{"formula": "TlInBr2", "sg": "Pmma", "xc": "r2SCAN", "volume [Å³/atom]": 34}